Simulation summary

Task: estimate the optB88-vdW result for a neutral vacancy on the W sublattice in 2H-WSe$_2$ [P6$_3$/mmc] (biaxially strained by +2.4% in the (0001) plane, supercell of 24 atoms, selenium-rich) (remark: doubtful: it includes the strain energy of another functional's geometry).
Answer: defect formation enthalpy ΔH$_f$ 2.69 eV

Q: What does GGA-PBEsol give for a neutral vacancy on the S sublattice (site 6 of 6) in Cd$_2$HgS$_3$ [P3m1] (36-atom supercell, elemental reference states)?
A: The defect formation enthalpy ΔH$_f$ is 2.72 eV.

Task: estimate the MACE-MPA-0 (machine-learned potential) result for a neutral vacancy on the N sublattice (next to 2 Hf, 2 Nb and 2 Zr) in Hf$_2$Zr$_3$NbN$_6$ [P2/m] (24-atom supercell, elemental reference states).
Answer: defect formation enthalpy ΔH$_f$ 2.48 eV

Task: estimate the SevenNet-0 (machine-learned potential) result for neutral Zn on the Mg site in ordered Mg$_{0.5}$Zn$_{0.5}$O [R$\bar{3}$m] (28-atom supercell, elemental reference states).
Answer: defect formation enthalpy ΔH$_f$ 2.78 eV

Q: What does GGA-PBEsol give for a neutral vacancy on the N sublattice (site 1 of 2) in orthorhombic MgGeN$_2$ (32-atom supercell, elemental reference states) (remark: doubtful: it includes the strain energy of another functional's geometry)?
A: The defect formation enthalpy ΔH$_f$ is 3.48 eV.

Task: estimate the GGA-PBEsol result for neutral Y on the Au site in YAu$_4$Ag [F$\bar{4}$3m] (24-atom supercell, elemental reference states) (remark: doubtful).
Answer: defect formation enthalpy ΔH$_f$ -0.34 eV

Q: What does SevenNet-l3i5 (machine-learned potential) give for neutral Te on the Sb site in GeBi$_2$Sb$_2$Te$_7$ [P$\bar{3}$m1] (36-atom supercell, elemental reference states) (remark: doubtful: it includes the strain energy of another functional's geometry)?
A: The defect formation enthalpy ΔH$_f$ is 0.53 eV.

Task: estimate the GGA-PBEsol result for a neutral vacancy on the Cd sublattice in CdO [F$\bar{4}$3m] (supercell of 32 atoms, under oxygen-rich conditions).
Answer: defect formation enthalpy ΔH$_f$ 3.05 eV

Task: estimate the r2SCAN+D3(BJ)-ATM result for a neutral Zn-on-Sn antisite (site 2 of 3) in Sn3ZnO4 [P-1] (32-atom cell, from the pure elements).
Answer: defect formation enthalpy ΔH$_f$ 0.49 eV

Task: estimate the GGA-PBEsol result for a neutral vacancy on the Al sublattice (site 1 of 2) in In$_2$GaAl$_3$P$_6$ [Cm] (36-atom supercell, elemental reference states) (remark: doubtful: it includes the strain energy of another functional's geometry).
Answer: defect formation enthalpy ΔH$_f$ 5.01 eV

Task: estimate the PET-OMat-S (machine-learned potential) result for a neutral vacancy on the Mo sublattice in NbMoAlC [P$\bar{6}$m2] (32-atom supercell, elemental reference states).
Answer: defect formation enthalpy ΔH$_f$ 2.38 eV

Q: What does PET-OMat-S (machine-learned potential) give for neutral H in an interstitial position in Ag$_5$Pb$_2$O$_6$ [P$\bar{3}$1m] (26-atom supercell, elemental reference states)?
A: The defect formation enthalpy ΔH$_f$ is -0.41 eV.